DFT results

We ran vdW-DF-cx on a (110)-cut slab of NiFe (about 10 Å thick ({110} on the underlying cubic axes)) and found that its calculated band gap is 0.0 eV.

We ran BLYP on a (100)-oriented surface of tetragonal BaZn2Bi2 (space group I4/mmm) (5.0 Å film) and found that its density of states within about 0.2 eV of the Fermi level is 0.731 states/eV per atom.

We ran r²SCAN on the neutral point defect Pb_K in orthorhombic K2CuPbN6O12 (space group Fmmm) (44-atom cell) and found that its net spin moment of the cell is 0.999 μB and its largest spin moment on one atom is 0.538 μB.

When monoclinic Mg2Nb16C9 (space group C2/m) (close pair) is calculated with GGA-PBEsol, the density of states within about 0.4 eV of the Fermi level is 0.528 states/eV per atom.

We ran GGA-PBEsol on a (001)-oriented surface of monoclinic RuBiO4 (space group P2_1/c) (11.0 Å film) and found that its density of states within about 0.2 eV of the Fermi level is 0.507 states/eV per atom.

We ran HSE06 on triclinic Cs2Rb2K4Pd3PtTe8 (space group P1) and found that its hole mass (harmonic mean over directions) is 0.531 m_e and its energy of mixing from CsRbK2Pt2Te4 and CsRbK2Pd2Te4 in the C2 structure is 0.889 meV/atom.

We ran vdW-DF2 on the point defect Br_Te in trigonal ordered Hg0.25Zn0.75Se0.75Te0.25 (space group P3m1) (1 in 4) (remark: doubtful: it includes the strain energy of another functional's geometry) and found that its substitution energy is -1.0 eV.

We ran r²SCAN+D3(BJ) on the point defect Cd_In (site 3 of 3) in triclinic ordered In0.75Ga0.25Se (space group P-1) (1 in 12) (remark: doubtful: the moment doesn't fit the electron count, so bands are partly filled on this k-mesh) and found that its calculated widest gap near the Fermi level is 0.325 eV and its calculated gap between filled and empty levels is 0.000 eV.

When a (001)-oriented surface of monoclinic Ni6AuZn5 (space group P2/m) (18.7 Å film) is calculated with GGA-PBEsol (remark: doubtful: the cell's symmetry or starting geometry may have kept it from a lower structure), the surface energy is 1.8 J/m2.

We ran GGA-PBEsol on a (001)-oriented surface of monoclinic TaNb4Se2S2 (space group C2/m) (20.8 Å film) and found that its work function is 4.1 eV.

We ran r²SCAN on Si substituting for Ga in ScTaGa (space group P4/nmm) (1 in 8) and found that its density of states within about 0.4 eV of the Fermi level is 0.579 states/eV per atom.

When a (110)-oriented surface of L21 ErAg2In (9.7 Å film) is calculated with GGA-PBEsol, the density of states within about 0.2 eV of the Fermi level is 2.346 states/eV per atom, the spin polarisation near the Fermi level is -77.29 % and the largest spin moment on one atom is 2.497 μB.